First-principles data

Calculations on an O atom (bonded to 2 Ga and 1 Zn; 3.93 Å from the defect) at an O vacancy holding one H (charge +1; as H on metal; the missing O was bonded to 1 Ga and 3 Zn; nearest metals Zn at 1.8 Å, Zn at 1.9 Å, Zn at 2.6 Å, Ga at 3.0 Å and In at 3.4 Å) in amorphous InGaZnO4 with r2SCAN (remark: not checked against measurements; a learned potential made the glass; without the cell's charged background, about 0.2 eV higher per unit of positive charge; with the core hole its sign may differ) yield an initial-state O 1s binding-energy shift (relative to its element's mean in the defect-free film) of 0.26 eV and an initial-state O 1s binding-energy shift (relative to the same atom without the defect) of 0.16 eV.